According to transition-state theory on ωB97M-V//PBE0-D3(BJ), the gas-phase reaction Ge(NEt2)4 + HF → GeF(NEt2)3 + HNEt2 (remark: not checked against measurements; the reactants first form a complex; the barrier from the reactants' complex may be much higher) has a log10(k′/s⁻¹), with k′ the pseudo-first-order rate constant at 100 Pa co-reactant and 200 °C of 1.7, a log10(k′/s⁻¹), with k′ the pseudo-first-order rate constant at 100 Pa co-reactant and 300 °C of 1.7 and a log10(k′/s⁻¹), with k′ the pseudo-first-order rate constant at 100 Pa co-reactant and 400 °C of 1.7.